DFT results

Task: estimate the rev-vdW-DF2 result for the band of the wag of CH2 bonded to two C (one mode per cell) at the reacting site after the step O-H* + O-Si(nPr)Cl2* → (O)2Si(nPr)Cl* + HCl (earlier: Si(nPr)Cl3 binds at O-H and loses Cl as HCl) on a-SiO<sub>2</sub> surface at a coverage of 4.1 OH/nm² (cell area 1.5 nm²) (remark: such values missed their lab check in r2SCAN+rVV10; one small patch, and a learned potential made the glass; the product may have lower forms).
Answer: harmonic frequency 1330 cm-1

Task: estimate the r2SCAN+rVV10 result for the band of the Si-H stretch of SiH bonded to three Si (4 modes per cell) beside the reacting site before the step GeCl4(g) → GeCl3* + Cl* (at two bonded surface atoms (bare Si and bare Si)) on H-terminated Si(110) (apart from the reaction site) (cell area 1.3 nm²).
Answer: harmonic vibrational frequency (intensity-weighted average) 2141 cm-1, ν<sub>anh</sub> (Morse estimate) 2060 cm-1 and harmonic frequency with H replaced by D 1539 cm-1